r²SCAN predicts that ZnIn4P4Te in R3m has a volume of 26.3 Å³/atom.
SCAN0 predicts that Y5AgSe8 in I-4 has a theoretical smallest direct gap of 3.575 eV.
r²SCAN gives monoclinic calcium thiosilicate in P2₁/m, no. 11 (on the lattice of Sr2SiS4) a mean electron effective mass of 0.91 m_e.
r²SCAN gives monoclinic Cd₃ZnS₂Te₂ in Pm, no. 6 a hole mass (harmonic mean over directions) of 0.253 m_e.
BLYP gives rhombohedral CuGaSi₂O₆ in R3, no. 146 (-1% biaxial strain in the (0001) plane) an energy relative to the unstrained cell of 2.539 meV/atom and a mean in-plane stress, positive in tension of -4.322 GPa.
mBEEF predicts that cubic krypton in Fm-3m, no. 225 (+1% biaxial strain in the (111) plane) (remark: doubtful) has a hole mass (harmonic mean over directions) of 3.142 m_e.
r²SCAN gives Ag3TeO3F3 in R3 a lattice constant a of 5.959 Å, a density of 6.521 g/cm³ and a mean distance to the nearest neighbour of 2.060 Å.
r²SCAN gives orthorhombic Mg₂Ga in Pnma, no. 62 a theoretical band gap of 0.00 eV.
LDA predicts that CaTiO3 in P4mm has a theoretical band gap of 2.21 eV. In the lab, CaTiO3 (Pnma) shows a band gap of 3.6 eV (approximate).
r²SCAN gives tetragonal Mg₄ZnGa in P4/mmm, no. 123 a density of states within about 0.2 eV of the Fermi level of 0.335 states/eV per atom.
mBEEF gives orthorhombic lead ferrotantalate in Pmm2, no. 25 (+1% uniaxial strain along [001]) (remark: not the ground state) a theoretical band gap of 0.33 eV.
GGA-PBEsol predicts that Mn2SnGe in I4mm has a density of states within about 0.2 eV of the Fermi level of 0.549 states/eV per atom and a mean Fermi velocity of 1.377 10⁵ m/s.
rVV10 gives tetragonal MnIrCoAl in P4/nmm, no. 129 (+1.6% uniaxial strain along [001]) a theoretical band gap of 0.00 eV.
SevenNet-0 (machine-learned potential) predicts that tetragonal ScPtAu₂ in P4/mmm, no. 123 (remark: without LO-TO splitting) has a highest zone-center phonon frequency of 172 cm-1.
B1WC gives monoclinic Lu₂In₂SeS₅ in Cm, no. 8 a theoretical band gap of 1.59 eV.
MACE-MPA-0 (machine-learned potential) predicts that rhombohedral MgZn₄S₃Se₂ in R3m, no. 160 has a bulk modulus of 61 GPa.